Calculated properties

At the PBEsol level, MgZnO2 in I-42d (+0.5% biaxial strain in the (100) plane) shows an elastic strain energy of 0.141 meV/atom and an average in-plane normal stress (+ tensile, − compressive) of 0.450 GPa.
At the CHGNet 0.3.0 (machine-learned potential) level, NaCsGeCl6 in F-43m (biaxially strained by -0.8% in the (110) plane) shows an elastic strain energy of -0.727 meV/atom and an average in-plane normal stress (+ tensile, − compressive) of -0.137 GPa.